gaseous ScCl3(py)⁺, doublet, cation of: trichloro(pyridine)scandium; ωB97X-D3(BJ); zero-point energy 2.597 eV
gaseous Cu(acac)(NMe3), name: (acetylacetonato)(trimethylamine)copper; ωB97X-D3(BJ); zero-point energy 6.443 eV